Computed values

Task: estimate the rev-vdW-DF2 result for SiH₄ on the clean WC(0001) surface, W-terminated (coverage 1.14 per nm², intact) (remark: at best metastable, as a reacted form is lower in r2SCAN+rVV10).
Answer: shortest bond from adsorbate Si to surface W 2.56 Å

Task: estimate the r²SCAN result for the 11 non-hydroxyl O atoms (those within 4 Å of the defect) at interstitial H (charge -1; as a hydroxyl; nearest metals Ga at 2.5 Å, Ga at 2.6 Å, Zn at 2.6 Å, In at 2.8 Å and Ga at 2.8 Å) in amorphous In-Ga-Zn oxide (In:Ga:Zn = 1:2:1) (remark: not checked against measurements; a learned potential made the glass; it may ionize in a larger cell; metals trap two of the electrons, and in HSE06 such forms are almost never as stable as charge +1; without the cell's charged background, about 0.2 eV higher per unit of positive charge).
Answer: initial-state ⟨EB(defect) − EB(no defect)⟩ for the O 1s level of the same atoms -0.07 eV

Q: What does r2SCAN+rVV10 give for a 4-layer stack of BN in Ab Bc Ab Bc stacking (sites lettered from the bottom, anions in capitals) (remark: not checked against measurements)?
A: The ΔV (electrostatic potential averaged over atomic sites, layer 2 − layer 1, counted from the bottom) is 138.4 mV, the interlayer charge transfer (electrons moving from layer 1 up to layer 2) is -3.28 ×10¹² cm⁻², the ΔV (electrostatic potential averaged over atomic sites, layer 3 − layer 2, counted from the bottom) is -115.7 mV, the interlayer charge transfer (electrons moving from layer 2 up to layer 3) is 3.25 ×10¹² cm⁻², the ΔV (electrostatic potential averaged over atomic sites, layer 4 − layer 3, counted from the bottom) is 90.4 mV and the interlayer charge transfer (electrons moving from layer 3 up to layer 4) is -2.98 ×10¹² cm⁻².

Task: estimate the ωB97X-D3(BJ) result for the gas-phase reaction Ru(C2H5)Cp(CO) + cyclo[NHSiH2NHSiH2] → RuH(cyclo[NSiH2NHSiH2])(C2H5)Cp(CO) (second reactant: a molecular model of a silazane ring of two Si; surface modeled: silicon nitride) (remark: a structure keeps a stray imaginary mode).
Answer: reacting H-N bond distance in reactant 2 1.00 Å and H–N Mayer bond order in the second reactant (reacting bond) 0.96

Task: estimate the PBEsol on r2SCAN geometries result for tin diffusion via vacancies in NiSi [Pnma, orthorhombic] (on Si's site, paired with a vacancy of Si, axes b < a < c) (remark: not checked against measurements).
Answer: impurity–vacancy binding energy (positive if attractive) 0.34 eV

Q: What does r2SCAN on r2SCAN+rVV10 geometries give for an Al atom (bonded to O and 2 C, and to 3 O of the surface) of intact adsorbed AlMe2(OiPr) on clean α-Al₂O₃(0001) slab (coverage 0.73 per nm²) (remark: at best metastable, as a reacted form is lower)?
A: The ground-state q_Bader(Al) is 2.47 e, the Bader charge on core-ionised Al, counting the hole's positive charge is 2.70 e and the gain in QTAIM electron population of the adsorbate due to the core hole (exaggerates the charge transfer) is 0.30.

Task: estimate the r2SCAN molecular dynamics result for the recoil ejection of H from the surface of rearranged form of amorphous SiO2 with OH (kick along the outward normal to the H atom, which has 1 H-O bond to the surface and is outermost, 1.45 nm² cell at 0 K) (remark: not checked against measurements; a learned potential made the glass; from the kinematics of one elastic head-on hit from behind, so not a sputtering threshold).
Answer: lowest helium-ion bombardment energy capable of producing the threshold recoil 10.7 eV, lowest neon-ion bombardment energy capable of producing the threshold recoil 38.0 eV, lowest argon-ion bombardment energy capable of producing the threshold recoil 71.7 eV, lowest krypton-ion bombardment energy capable of producing the threshold recoil 146 eV, lowest xenon-ion bombardment energy capable of producing the threshold recoil 228 eV and threshold electron energy for knock-on ejection 3.15 keV

Task: estimate the ωB97M-V//ωB97X-D3(BJ) result for the gas-phase dissociation TeH(NEtMe) → TeH + NEtMe (remark: not checked against measurements).
Answer: bond cleavage energy at 0 K 1.59 eV

Task: estimate the DD-PBE0 on r2SCAN+rVV10 geometries result for a perovskite (SrTiO₃)_4 cell with Al occupying 1 and Ta occupying 1 of the Ti positions (lowest arrangement found, stress-free, space group P4/m) (remark: not checked against measurements).
Answer: calculated energy band gap 3.46 eV

Q: What does harmonic transition-state theory on optB88-vdW//rev-vdW-DF2 give for the reaction Al(Me-amd)* → Al* + Me-amd* on Ru(10-11) (Me-amd: N,N'-dimethylacetamidinate) (remark: the same calculation in rev-vdW-DF2 missed its lab check on barriers)?
A: The log10 of the forward rate constant in s⁻¹ at 200 °C is 6.0, the log10 of the forward rate constant in s⁻¹ at 300 °C is 7.4, the log10 of the forward rate constant in s⁻¹ at 400 °C is 8.4 and the log10 of the reverse rate coefficient in s⁻¹ per surface site at 300 °C, for unit coverages of the reacting species is 5.9.

Task: estimate the HSE06//r2SCAN+rVV10 result for AlN (101̄0) surface, bare before adsorption, with 19.4 × 10¹⁴ F atoms/cm² adsorbed (0.93 nm² cell) (remark: a rebuilt layer, which a real surface needn't reach).
Answer: change in the vacuum level from the unmodified surface, with potentials aligned deep in the slab 2.42 eV

Q: What does a collision-limit estimate on r2SCAN-D4//PBE0-D3(BJ) give for the gas-phase reaction ZrCpF3 → ZrCpF2 + F (remark: not checked against measurements)?
A: The upper-bound log10 k(p→∞) at 200 °C, with k in s⁻¹ is -50.8, the upper-bound log10 k(p→∞) at 300 °C, with k in s⁻¹ is -38.8 and the upper-bound log10 k(p→∞) at 400 °C, with k in s⁻¹ is -30.4.

As measured, CuPd (Pm-3m) has a = 3.004 Å (CsCl type).
Q: What does RPBE give for B2 CuPd [Pm3̄m, cubic]?
A: The lattice parameter a is 3.046 Å.

Task: estimate the r2SCAN+rVV10 result for single Sb atom on unsupported 1H-phase WSe₂ monolayer with a W vacancy and three of the Se atoms bonded to it also missing, cut from the upper face (where it lands from below).
Answer: atoms-in-molecules (AIM) charge on Sb 0.28 e, μ_Sb (Hirshfeld) 0.09 μ_B, net spin magnetization 1 μ_B and shortest antimony–tungsten distance 2.74 Å

Task: estimate the r²SCAN result for cobalt-site germanium (GeCo) in B20 CoSi (remark: not checked against measurements).
Answer: V_rel 8.4 Å3, strain derivative of the formation energy under tensile biaxial strain in the (001) plane -160 meV/% and strain derivative of the defect formation energy under uniaxial tension along [100] -58 meV/%

Task: estimate the LAK on r2SCAN geometries result for an H atom (neighbours Zn at 1.86 Å (which has 3 O), In at 1.89 Å (5 O); nearest O at 2.38 and 2.48 Å) at an O vacancy holding one H (charge -1; as H on metal; the missing O was bonded to 1 In, 1 Ga and 2 Zn; nearest metals Zn at 1.4 Å, Ga at 1.6 Å, Zn at 2.3 Å, In at 2.4 Å and Ga at 3.4 Å) in a-In–Ga–Zn–O with cation ratio In:Ga:Zn = 1:3:2 (remark: such values missed their lab check, which had only other elements; a learned potential made the glass; it may ionize in a larger cell; metals trap two of the electrons, and in HSE06 such forms are almost never as stable as charge +1).
Answer: electric quadrupole coupling constant C_Q of the ²H nucleus 0.044 MHz and quadrupolar asymmetry 0.15

Task: estimate the LDA result for ZrO₂:La,Si (P21/c monoclinic), La on 6.25% and Si on 3.12% of cation sites, compensating vacancies on 1.56% of O sites (stress-free, one quasi-random Zr29La2SiO63 cell) (remark: not checked against measurements; the monoclinic phase is strongly distorted).
Answer: shortest pseudocubic lattice parameter 5.137 Å, length of the middle pseudocubic axis 5.198 Å and length of the longest pseudocubic cell edge 5.277 Å

Q: What does r²SCAN give for an extra Al atom in amorphous Ta2O5 (charge +3, mean over cells' lowest sites) (remark: a learned potential made the glass)?
A: The atoms-in-molecules (AIM) charge on Al is 2.60 e and the net spin magnetization is 0 μ_B.

Task: estimate the r2SCAN-D4/SMD//B3LYP-D4 result for the aqueous cleavage of the Si-N bond of Si(NHSiH3)(OH)2-NHSiH3 (a cluster model of silicon nitride) by HF with H3O⁺ (3 further explicit waters, etchant at 1 mol/L, its parts already together, associative path) (remark: this method missed its lab check; no saddle was found, so a constrained structure stands in for it).
Answer: Gibbs free energy change from the isolated reactants to transition state 3 (silicon–nitrogen bond scission) at 25 °C -9.5 kJ/mol

Task: estimate the RPBE on r2SCAN+rVV10 geometries result for a shorted MIM capacitor with a wurtzite Al₀.₆₇Sc₀.₃₃N(0001) dielectric and Al(111) electrodes (8 cation planes thick, ordered alloy with zigzag chains of the rarer cation, fcc Al strained to fit the film, abrupt single-domain model, with 1 N removed and 1 O added for each outermost cation at its top interface, polarized away from the top interface) (remark: not checked against measurements; an electrode reconstructed in the reference capacitor; includes any change in the interface's reconstruction).
Answer: energy change from the stoichiometric interface (relative to N2 and O2 at 0 K, uncorrected) -2.45 eV per N replaced

Q: What does r2SCAN with semicore states give for an O atom (bonded to 1 In and 2 Ga at 1.84 to 2.17 Å) (the lower in coupling of 2 such) in amorphous In-Ga mixed oxide with a molar In-to-Ga ratio of 1:2 (defect-free, quenched sample 1) (remark: such values missed their lab check; a learned potential made the glass)?
A: The C_Q(¹⁷O) is -5.69 MHz.

Task: estimate the transition-state theory on r2SCAN+rVV10 result for the reaction [C4H9S]* + Ru(EtCp)(dmpd) → dmpd* + [C4H9S]Ru(EtCp) (Ru(EtCp)(dmpd) = (2,4-dimethylpentadienyl)(ethylcyclopentadienyl)ruthenium) at a full inhibitor layer of butanethiol (bound by BuSH → C4H9S* + ½ H2; 5.6 per nm²), less one molecule per cell, on clean (100) surface of TiN (1.78 nm² cell, gas at 10 Pa) (remark: not checked against measurements; from a constrained structure, not a true saddle; the reference layer relaxed to a lower form; with estimated vibrations).
Answer: log10 of the reactive uptake coefficient at 250 °C -55.9

Q: What does LAK on r2SCAN geometries give for an O atom (bonded to 3 Ga and 1 Zn; 2.66 Å from the defect) at interstitial H (charge -1; as H on metal; nearest metals Zn at 1.6 Å, Ga at 2.6 Å, Ga at 2.7 Å, Ga at 3.1 Å and Ga at 3.1 Å) in a-In–Ga–Zn–O with cation ratio In:Ga:Zn = 2:3:1 (remark: such values missed their lab check; a learned potential made the glass; usually not the lowest form at this charge)?
A: The C_Q(¹⁷O) is -3.14 MHz.

Q: What does r²SCAN give for S at the Σ11 (332)[1-10] symmetric tilt grain boundary in bcc Mo (substituting for Mo 1.9 Å from the boundary plane, one solute atom per 0.93 nm²) (remark: this method missed its lab check)?
A: The segregation energy ΔE_seg from a bulk Mo substitutional site (negative if bound) is -1.45 eV.

Task: estimate the B2GP-PLYP-D3(BJ)//ωB97X-D3(BJ) result for the gas-phase dissociative electron attachment e⁻ + SiEt(NMe2) → SiEt + NMe2⁻ (remark: not checked against measurements).
Answer: thermochemical threshold at 0 K 3.53 eV

Task: estimate the scalar-relativistic CCSD(T) result for the C + Rb system (two neutral atoms in free space) (lowest electronic state found, head-on collision, by centre-of-mass energy) (remark: not checked against measurements).
Answer: turning-point distance for a collision energy of 1000 eV 0.390 Å and turning-point distance for a collision energy of 3000 eV 0.2417 Å

Task: estimate the rev-vdW-DF2 result for solid Al(C3H9As)Br3 (C3H9As has SMILES C[As](C)C) (molecular crystal, space group P21/m, 2 formula units per primitive cell, hypothetical packing copied from the Ga analogue) (remark: this method missed its lab check on differences between like compounds).
Answer: zero-point energy contribution to the sublimation enthalpy -2.1 kJ/mol

Task: estimate the ωB97M-V/C-PCM//B3LYP-D4 result for the cleavage of the Si–H bond in the SiGe cluster model Si(GeH₃)(OH)₂-H by aqueous F⁻ (3 further explicit waters, etchant at 1 mol/L, associative path) (remark: this method missed its lab check).
Answer: Gibbs free energy barrier at 25 °C (largest rise from the reactants or any preceding minimum) 58.5 kJ/mol and log10 of the Eyring rate constant per bond (s⁻¹) at 25 °C and 1 M etchant 2.5

Task: estimate the ωB97M-V//r2SCAN+rVV10 result for the reaction [C6H5S]* + HfCl4 → Cl* + [C6H5S]HfCl3 at a full inhibitor layer of benzenethiol (bound by PhSH + NH2* → C6H5S* + NH3; 3.4 per nm²) on amorphous Si₃N₄, surface groups: 4.3 NH₂/nm² + 4.3 NH/nm² (1.16 nm² cell) (remark: not checked against measurements; its edge-sharing tetrahedra may be unusually reactive; one patch of a glass that a learned potential made; the slab has a lower form).
Answer: apparent barrier (transition state vs. separated reactants) 1.62 eV, energy barrier with respect to the adsorbed state 2.17 eV, reaction energy with the products still adsorbed, referenced to the separated reactants 0.19 eV and ΔEr for non-interacting reactants going to non-interacting products 0.68 eV

Q: What does HSE06 (relaxed in HSE06) + transition-state theory with r2SCAN prefactors give for an O vacancy in amorphous In-Ga-Zn oxide (In:Ga:Zn = 1:3:6) (154-atom sample no. 4) (remark: a learned potential made the glass; not checked against measurements; corrected for the glass's own relaxation)?
A: The log10 of the defect diffusion coefficient in cm²/s at 100 °C, with the Fermi level at the CBM and trapping at charge 0 is -20.0, the log10 of the defect diffusion coefficient in cm²/s at 200 °C, with the Fermi level at the CBM and trapping at charge 0 is -15.9, the log10 of the defect diffusion coefficient in cm²/s at 300 °C, with the Fermi level at the CBM and trapping at charge 0 is -13.2 and the log10 of the defect diffusion coefficient in cm²/s at 400 °C, with the Fermi level at the CBM and trapping at charge 0 is -11.3.

Task: estimate the PBE0-D3(BJ)//ωB97X-D3(BJ) result for the gas-phase ion-pair dissociation e⁻ + CF₃CF=CHF → CHFCFCF₂⁺ + F⁻ + e⁻ (parent molecule: (Z)-1,2,3,3,3-pentafluoropropene) (remark: not checked against measurements).
Answer: thermochemical threshold at 0 K 9.55 eV

Q: What does transition-state theory on r2SCAN+rVV10 with RPBE's prefactor give for a single gold adatom at an A-type step, with its square microfacet, on Co(0001) (remark: this method missed its lab check on barriers)?
A: The rate constant k(25 °C) per path for descent of the step by hopping is 5900 s⁻¹, the rate constant k(100 °C) per path for descent of the step by hopping is 270000 s⁻¹, the rate constant k(250 °C) per path for descent of the step by hopping is 2.1e+07 s⁻¹ and the rate constant k(400 °C) per path for descent of the step by hopping is 2.3e+08 s⁻¹.